Q: What does PBEsol + dilute-defect thermodynamics give for Al3Y intermetallic [P63/mmc] (0.2 at.% excess Al) (remark: the same calculation in r2SCAN missed its lab check on diffusion in compounds; a lower path may exist)?
A: The effective Ea of diffusion by the Y vacancy mechanism at 300 °C, basal plane, sum of formation and migration energies is 4.12 eV, the Q2V,eff (⟂ c, 300 °C), E_f,2V + Em,2V is 4.92 eV and the Q_eff (E_f + Em) for diffusion via Y interstitials, ⊥ c, 300 °C is 7.53 eV.

Task: estimate the RPBE + dilute-defect thermodynamics result for yttrium silicide (YSi) [Cmcm] (0.2 at.% excess Si) (remark: the same calculation in r2SCAN missed its lab check on diffusion in compounds).
Answer: effective activation energy for Y vacancy-mediated diffusion along the a axis at 300 °C (formation + migration) 2.71 eV, apparent a-axis diffusion activation energy at 300 °C, Y antisite–vacancy complex mechanism, formation plus migration 11.92 eV and total effective diffusion barrier (formation + migration) for Y_i along [100] at 300 °C 8.30 eV